Calculated properties

Compound	Symmetry	System	Theory	Remark	Result
gaseous TiF3(NH2)	-	name: amidotrifluorotitanium	ωB97X-D3(BJ)	-	zero-point energy 0.863 eV; lowest harmonic wavenumber 72 cm-1; highest harmonic wavenumber 3673 cm-1
W (110), bare	-	full inhibitor layer of octylphosphonic acid (bound by OctPO3H2 → PC8H18O3* + ½ H2), 1.48 nm² cell, 5.4 molecules per nm²	r²SCAN+rVV10	this method missed its lab check on layers' densities and losses; its electronic state is in doubt	mean reaction energy per molecule -3.24 eV; reaction energy of putting back the most weakly held molecule -2.90 eV
isolated slab with 2 metal-atom layers built from bulk P21/c Hf₀.₅Zr₀.₅O₂ in the (111) orientation	-	Hf and Zr in alternate planes, with 4 H2O taken up on each face per 49 Å² cell	HSE06 on r²SCAN+rVV10 geometries	not checked against measurements; sensitive to the arrangement of H; the k-mesh can miss a band edge	electron affinity (from the bulk band edge, face with the higher vacuum level) 1.88 eV; electron affinity (from the bulk band edge, face with the lower vacuum level) 1.72 eV
bare (111)-oriented gold surface	-	ordered monolayer of the phosphonic acid C12H27O3P (R-PO(OH)2 → RPO3* + H2, R = dodecyl), 4.58 molecules per nm², 1 per cell	BEEF-vdW on rev-vdW-DF2 geometries	this kind of calculation missed its lab check; such changes were mostly too negative; without the herringbone reconstruction	change in work function on coating 0.29 eV
1L-GeSe in the SnS-type phase	-	at +4% biaxial strain, uniform polarization reversal at fixed lattice	r²SCAN+rVV10	not checked against measurements	switching barrier 471.76 meV per 4-atom cell
amorphous In2O3	-	In atom (bonded to 6 O; 2.69 Å from the defect) at interstitial H (charge -1; as a hydroxyl; nearest metals In at 2.6 Å, In at 2.7 Å, In at 2.8 Å, In at 2.9 Å and In at 3.0 Å)	LAK on r²SCAN geometries	such values missed their lab check, which had only other elements; a learned potential made the glass; metals trap two of the electrons, and in HSE06 such forms are almost never as stable as charge +1; includes a lasting rearrangement of the glass	quadrupole coupling C_Q of ¹¹⁵In 152 MHz
gaseous HfHF3⁺	-	doublet, cation of: trifluorohydridohafnium	ωB97X-D3(BJ)	-	zero-point energy 0.218 eV; lowest harmonic wavenumber 75 cm-1; highest harmonic wavenumber 743 cm-1
N at the Mo/TiN coincidence phase boundary, (110) plane of Mo against the Ti-terminated (111) plane of TiN	-	one solute atom per 0.98 nm², matched at 14:13 surface cells, rotated by 0.8°, TiN strained by 0.2% and -2.7%	r²SCAN	not checked against measurements; an idealized interface, with no sites tried inside the TiN	free-surface segregation energy from an interstitial site in bulk Mo (negative if bound) (solute on the TiN fracture surface) -3.27 eV
bare Cu(111) vs. methylated a-SiO₂ as a SiOCH model (2.8 nm⁻² Si-CH₃, 1.4 nm⁻² OH)	-	initial uptake of Si2Cl6 after the inhibitor butanethiol (100 Pa; a layer with a one-molecule gap in each cell wherever it stays), precursor at 10 Pa	transition-state theory on r²SCAN+rVV10 (no better than guessing on published processes)	this method missed its lab check on sticking probabilities; first steps on ideal surfaces, not a film's selectivity; one patch of a glass that a learned potential made; the limits are for a further step that takes 1 s or no time; the slab may have a lower form; this approach missed its lab check on selectivity	lower limit of log10 of the uptake rate on Cu(111) over that on SiOCH (250 °C) -10.7; upper limit of log10 of the uptake rate on Cu(111) over that on SiOCH (250 °C) -5.0
Al (aluminum)	Fm-3m	under a constant hydrostatic pressure of 4 GPa, in shear on (111) along [11-2], other stresses relaxed, stress and strain counted from the hydrostatic state	r²SCAN	past the first instability in r2SCAN	stiffness of the softest long-wavelength acoustic wave (at 17.5% shear strain) 5.7 GPa
slab model of the orthorhombic Pca21 ZrO₂ (011) surface (free-standing, 8 cation layers)	-	polar axis c, with 4 H2O taken up on each face per 38 Å² cell	r²SCAN+rVV10	not checked against measurements	effective coordination number in cation layer 1 (counted from the polarization's positive face) 6.5; effective coordination number in cation layer 2 (counted from the polarization's positive face) 6.8; effective coordination number in cation layer 3 (counted from the polarization's positive face) 6.5; effective coordination number in cation layer 4 (counted from the polarization's positive face) 6.4; effective coordination number in cation layer 5 (counted from the polarization's positive face) 6.4; effective coordination number in cation layer 6 (counted from the polarization's positive face) 6.5
thermal ALD of PtSi on Si-terminated PtSi(011) (axes b < a < c) from PtF6, then SiH3N(CH3)2	-	doses: 10 Pa for 2 s then 100 Pa for 10 s, with 5 s purges	a mean-field microkinetic model on optB88-vdW//rev-vdW-DF2 (worse than guessing on published processes)	this model missed its lab check; some by-products' volatility is assumed; saturation is unsure, as dense layers rebuild the surface; a dose's limit may be the assumed depth at some temperatures; near this end, the outcome rests on a by-product's vapour pressure, which is very unsure	lowest temperature of the ALD window (scanned from 50 to 400 °C) 150 °C
amorphous SiO₂ with a surface OH density of 4.1 nm⁻²	-	surface O atom (bonded to Si, and to Si of the adsorbate; 0.4 Å below the adsorbate-free surface's top heavy atom) beside the adsorbed product of the step O-H* + Si2H6 → O-SiH3* + SiH4, coverage 0.69 per nm²	r²SCAN+rVV10	one small patch, and a learned potential made the glass; the surface is metastable, as it has a lower form; the product may have lower forms	bond length O-Si 1.61 Å; bond length O-Si (to the adsorbate) 1.64 Å
TS for the gas-phase reaction of CH₃CH₂OH with Si(O)(OSiH₃)₃ to give CH₂CH₂OH and Si(OH)(OSiH₃)₃	-	doublet path; second reactant: a molecular model of a non-bridging oxygen, which is an Si-O radical; surface modeled: silica	ωB97X-D3(BJ)	-	C-H distance (breaking bond) 1.18 Å; C-H Mayer bond order (breaking bond) 0.77; O-H distance (forming bond) 1.41 Å; O-H Mayer bond order (forming bond) 0.24
gas-phase bond fission of CaCl₂ yielding CaCl + Cl	-	-	PBE0-D3(BJ)//ωB97X-D3(BJ)	not checked against measurements	bond dissociation energy at 0 K 4.85 eV
bare Cu(111)	-	C atom (in CO; bonded to O, and to Cu of the surface) of reacted Cr(CO)6 (split into C5CrO5 (on Cu) and CO (on Cu)), coverage 1.14 per nm²	PBEsol ΔSCF on r²SCAN+rVV10 geometries	its lab check passed, but had no case like this; other products may be lower	core-level C 1s binding energy (from the Fermi level, calibrated to one measured line) 286.21 eV
BAs (boron arsenide)	F-43m	glide on (111) with slip vector 1/6[11-2], in the glide set, with 2×10²⁰ free electrons per cm³	PBEsol on r²SCAN geometries	not checked against measurements	unstable stacking fault energy (relaxed only along the normal) 2371 mJ/m²; fault energy after the whole slip (relaxed only along the normal) 34.5 mJ/m²
gaseous TaClBr3	-	name: tribromochlorotantalum	B2GP-PLYP-D3(BJ)//ωB97X-D3(BJ)	not checked against measurements	vertical ionization energy 7.06 eV; adiabatic ionization energy 6.78 eV; vertical electron affinity 1.65 eV; adiabatic electron affinity 1.92 eV; anion vertical detachment energy 2.24 eV
β-Si₃N₄(0001) slab terminated by 6.0 NH₂ and 6.0 NH per square nanometer of surface	-	Al atom (bonded to 3 C, and to N of the surface) of intact adsorbed AlMe3, coverage 0.67 per nm²	HSE06 ΔSCF on r²SCAN+rVV10 geometries	not checked against measurements	core-level Al 2p3/2 binding-energy shift (relative to Al bonded to 3 C in gaseous AlMe3) -3.37 eV
N on O's site in amorphous In-Ga-Zn oxide (In:Ga:Zn = 1:1:4)	-	at an O site originally bonded to Ga at 1.85 Å, Ga at 1.85 Å, Zn at 1.92 Å	r²SCAN	a learned potential made the glass; not checked against measurements, and a related check on crystals missed; a single hole may be bound too weakly; one site in one model	effective correlation energy U 0.46 eV
amorphous Ga-Zn oxide (Ga:Zn = 1:2)	-	O atom (bonded to 4 Zn; 3.08 Å from the defect) at an O vacancy holding two H (charge +2; as one H on metal and a hydroxyl; the missing O was bonded to 1 Ga and 3 Zn; nearest metals Ga at 1.9 Å, Zn at 1.9 Å, Zn at 2.1 Å, Zn at 2.8 Å and Zn at 3.3 Å)	r²SCAN	not checked against measurements; a learned potential made the glass; without the cell's charged background, about 0.2 eV higher per unit of positive charge; with the core hole its sign may differ	initial-state O 1s binding-energy shift (relative to its element's mean in the defect-free film) 0.40 eV; initial-state O 1s binding-energy shift (relative to the same atom without the defect) 0.27 eV
bare Ru(0001) versus α-cristobalite SiO2(101) with 4.9 NH2 per nm²	-	initial uptake of RuO4 with no inhibitor, precursor at 10 Pa	transition-state theory on rev-vdW-DF2//r²SCAN+rVV10 (no better than guessing on published processes)	this method missed its lab check on sticking probabilities; first steps on ideal surfaces, not a film's selectivity; the limits are for a further step that takes 1 s or no time; the slab has a lower form; this approach missed its lab check on selectivity; uptake on Ru(0001) may be too high	lower limit of log10 of the uptake rate on Ru(0001) over that on aminated cristobalite (150 °C) 15.1; lower limit of log10 of the uptake rate on Ru(0001) over that on aminated cristobalite (250 °C) 12.9; lower limit of log10 of the uptake rate on Ru(0001) over that on aminated cristobalite (350 °C) 11.3; upper limit of log10 of the uptake rate on Ru(0001) over that on aminated cristobalite (150 °C) 23.2; upper limit of log10 of the uptake rate on Ru(0001) over that on aminated cristobalite (250 °C) 22.1; upper limit of log10 of the uptake rate on Ru(0001) over that on aminated cristobalite (350 °C) 21.2
adsorbed Al(CH₃CH(CH₂)CH₃)3Br on the Al-terminated (110) surface of γ-TiAl	-	-	rev-vdW-DF2	-	net Bader charge on the adsorbate -0.95 e; work function change on adsorption (one adsorbate per 1.83 nm²) 0.31 eV; highest harmonic wavenumber of the adsorbate 3002 cm-1
gas-phase dissociative ionization e⁻ + MoCl3(NMe2) → MoCl3 + NMe2⁺ + 2 e⁻	-	-	PBE0-D3(BJ)//ωB97X-D3(BJ)	not checked against measurements; a ground state's spin is unsure; the ion is taken intact, though it has a lower isomer	thermochemical threshold energy at 0 K 11.49 eV